orthorhombic NbW₃S₈ (Pmm2, no. 25), +3.6% biaxial strain in the (010) plane by r2SCAN+D3(BJ) => calculated band gap 0.00 eV